Computed values

Crystal & Symmetry & Case & Method & Computed minimum direct band gap [eV] \\
\hline
InCu2PSe4 & I-42m & - & HLE17 & 0.886 \\
rhombohedral potassium magnesium antimonide KMg4Sb3 & R-3m, no. 166 & - & GW (G₀W₀@r2SCAN) & 1.811 \\
KSrSb & P63/mmc & - & PBE0-1/3 & 2.033 \\
NaS & P-1 & - & hybrid DFT (HSE06) & 2.902 \\
rhombohedral PbK2Se2O8 & R-3m, no. 166 & -1.6% biaxial strain in the (11-20) plane & MVS & 4.870 \\
tetragonal Al3NAs2 & I-4m2, no. 119 & +3% biaxial strain in the (001) plane & evGW0@r2SCAN & 1.673 \\
triclinic CdZn3SSe2Te & P1, no. 1 & +1.6% uniaxial strain along [001], other dimensions held & DFT-LDA & 0.721 \\
orthorhombic ordered Ga0.2Al0.8N & Imm2, no. 44 & - & DFT (r2SCAN) & 3.770 \\